DFT results

Crystal  Case  Functional  Remark  Direction-averaged clamped-strain static permittivity  Static dielectric constant along the long a axis at fixed strain  Clamped static relative permittivity along b  Static dielectric constant along the polar c axis at fixed strain
polar orthorhombic (Pca21) Hf0.5Zr0.5O2 with Ga on 12.5% of the cation sites and compensating vacancies on 3.12% of the O sites  stress-free, one quasi-random Hf14Zr14Ga4O62 cell  DFT (r2SCAN)  the polar phase is strongly distorted  24.6  20.1  25.4  28.3